Simulation summary

formula; symmetry; system; theory; remark; result; measured
Ni3In2Ga; P6/mmm; -; r2SCAN; -; "theoretical density 8.18 g cm⁻³; E_compound − E_competing phases 46 meV per atom; energy of cohesion 3.84 eV atom⁻¹; total DOS at the Fermi energy 0.37 per eV per atom"; -
O3-sodium cobalt oxide; R-3m; -; r2SCAN+rVV10; -; calculated electronic band gap 1.8 eV; -
HfMnCo2; Fm-3m; -; r2SCAN; -; magnetic moment per atom 1.3 Bohr magnetons per atom; -
Li2Sn(OH)6·2H2O(010); P2_1/c; -; r2SCAN+rVV10; -; ionization potential (IP) 6.5 eV; -
AgCu2Sc3Se6; C2/m; -; strained cells' stresses (r2SCAN); -; longitudinal elastic stiffness given to AMSET 99 GPa; -
GeSe2S8O18F6; P-1; -; r2SCAN+D4; -; formation enthalpy -1.3 eV atom⁻¹; -
MoO3; I4/m; temperature: 300; Boltzmann equation in PET-MAD, on a structure that the potential relaxed and DFT didn't; -; "wave-like tunneling fraction of κ_L at 300 K from the Boltzmann transport equation with a machine learning potential 7.21 %; Γ_4ph/Γ_total of heat-carrying modes (300 K, BTE, ML potential) 11.1 %; phonon mean-free-path at a normalised accumulated thermal conductivity of 0.5 at 300 K (Peierls–Boltzmann equation, ML interatomic potential) 11.9 nm; a-axis lattice thermal conductivity at 300 K (BTE, machine-learned potential) 2.24 W/m-K; κ_L along b at 300 K (BTE, MLIP) 2.24 W/m-K; c-axis lattice thermal conductivity at 300 K from the Boltzmann transport equation with a machine-learned potential 7.91 W/m-K"; -
MnGe2O6; P4_2/mnm; -; r2SCAN; -; "largest site-resolved magnetic moment 2.48 μ_B; spontaneous magnetization 0.00 T; ferromagnetic stabilization energy relative to the lowest competing magnetic order -1 meV per magnetic atom"; -
Cu2CdGeSe2S2; C2; (100) surface; r2SCAN; -; surface energy per unit area 0.3 J/m^2; -
Hg2W3MoSe8; P-3m1; temperature: 600, carriers: electrons, doping: 19; phonons at Γ and the response to a field (r2SCAN+rVV10); -; "ε_s (AMSET input) 13.8; ħω_po 20 meV"; -
CrRuB4; Pmma; gap: HSE06, wavelength: 248, period: 100, width: 30, height: 150; Meep, on r2SCAN; -; "wire-grid PER at 248 nm 33.0 dB; wire-grid transmittance T at λ = 248 nm 48 %"; -
Si3H4; P2_1; spin polarisation off; r2SCAN; -; volume per atom 16 A^3/atom; -
TlNbSe3(102); Pnma; -; r2SCAN+rVV10; -; surface energy per unit area 0.3 J/m^2; -
HgMoAsPSe2; P3m1; no spin; r2SCAN+rVV10; -; formation enthalpy -0.3 eV atom⁻¹; -
Ag4Mn3O8; R32; -; r2SCAN+U; -; volume per atom 12 A^3/atom; -
La2(N3)NF2; C2/m; -; r2SCANh; without LO-TO splitting; highest optical phonon frequency at Γ 2146 cm-1; -
NaSrLaZn3O6; Pna2_1; -; r2SCAN; -; calculated electronic band gap 2.6 eV; -
CuAl2AsSe2; I-4m2; -; r2SCAN; -; "theoretical density 4.40 g cm⁻³; E_compound − E_competing phases 13 meV per atom; energy of cohesion 3.87 eV atom⁻¹"; -
CoPd2Be15; P3m1; -; r2SCAN; -; "theoretical density 4.38 g cm⁻³; E_compound − E_competing phases -9 meV per atom; energy of cohesion 4.16 eV atom⁻¹; total DOS at the Fermi energy 0.11 per eV per atom"; -
dicobalt silicide; Fm-3m; -; r2SCAN; -; "theoretical density 6.77 g cm⁻³; E_compound − E_competing phases 296 meV per atom; energy of cohesion 4.71 eV atom⁻¹; total DOS at the Fermi energy 0.98 per eV per atom"; Co2Si (C37, Pnma): density = 7.28 g/cm³
PtSe; R-3m; spin-orbit: if heavy; Ziman's formula (on r2SCAN's electron-phonon coupling, with PBEsol's spin-orbit correction); -; (1/ρ)(dρ/dT) of the phonon-limited resistivity at 300 K in r2SCAN with any SOC correction 0.353 % per K; -
Tl2In2Ga2Te9; P-4; -; r2SCAN; -; volume per atom 34 A^3/atom; -
Cs2CaSnCl6; P4; -; r2SCAN+rVV10; -; magnetic moment per atom 0.0 Bohr magnetons per atom; -
ordered CuSe0.5S0.5; P4/nmm; -; r2SCAN; -; "G 10 GPa; tensile modulus 27 GPa"; -